First-principles data

compound; space group; method; states at the Fermi level [per eV per atom]
Ga2CuPdY; #119; r2SCAN meta-GGA; 0.56
Zr3TiIn2; Cmmm; r2SCAN meta-GGA; 0.76
Sn3Ag2Ca; #71; r2SCAN meta-GGA; 0.39
Al2PdRu; #123; r2SCAN meta-GGA; 0.19
LaCr4Al8; I4/mmm; r2SCAN meta-GGA; 0.27
Zn4PdCa; #216; r2SCAN meta-GGA; 0.054
GaZn2Y8; #12; r2SCAN meta-GGA; 0.73
Pd3MgLa2Sb4; #115; r2SCAN meta-GGA; 0.28
Ru4FeTa3; #47; r2SCAN meta-GGA; 0.46
ordered Hf0.2Ti0.8Se2; #164; r2SCAN+rVV10; 0.12
SnIn5Ag; #15; r2SCAN meta-GGA; 0.40
Ir2Mg2Ba; #139; r2SCAN meta-GGA; 0.16